Calculated properties

At the HSE06 hybrid DFT level, Re(Si) in α-quartz silicon dioxide in P3221 (charge -1, spin 2, about C2 symmetry, nucleus: O with 1 Si at 1.57 Å and 1 Re at 1.95 Å, 1.95 Å from the atom with the most spin, mean of 2 alike) (remark: the ground state is unsure) shows an isotropic ¹⁷O HFCC of -4.49 MHz, a ¹⁷O anisotropic HFCC A_aniso (A∥ = A_iso + 2A_aniso) of 2.38 MHz, a nuclear quadrupole coupling constant of ¹⁷O of -3.98 MHz, an EFG asymmetry (V_xx − V_yy)/V_zz of 0.16, a site spin magnetisation (Voronoi-cell integration) of 0.175 electrons and a s-projected spin magnetization within the atom's PAW sphere of 0.002 electrons.

At the PBEsol on HSE06 geometries level, C(O) in HZO in Pc (polar orthorhombic phase, Hf and Zr in alternate (001) planes, charge +1, spin 1/2, on the O site with 2 Hf and 2 Zr at a mean 2.19 Å, about C1 symmetry, nucleus: O with 2 Zr at 2.04 to 2.27 Å and 1 Hf at 2.08 Å, 2.57 Å from the atom with the most spin) (remark: this charge is never the stable one) shows an isotropic ¹⁷O HFCC of -15.4 MHz, a ¹⁷O anisotropic HFCC A_aniso (A∥ = A_iso + 2A_aniso) of -6.36 MHz, a nuclear quadrupole coupling constant of ¹⁷O of 1.48 MHz and a site spin magnetisation (Voronoi-cell integration) of 0.044 electrons.